r2SCAN run on Cu at the coincidence interface of Mo(110) with N-terminated wurtzite AlN(000-1), most stable site, one solute atom per 0.84 nm², matched at 6:5 surface cells, rotated by 19.5°, AlN strained by 1.4% and -0.6% (remark: an idealized interface, with no sites tried inside the AlN) finished: r_min(Cu–Mo) measured from the solute = 2.55 Å, r_min(Cu–N) measured from the solute = 2.63 Å, r_min(Cu–Al) measured from the solute = 2.86 Å, q_Bader of the Cu solute = -0.21 e, local magnetic moment of the Cu solute from Hirshfeld analysis = 0.00 μ_B, Voronoi cell volume of the Cu solute = 15.1 Å³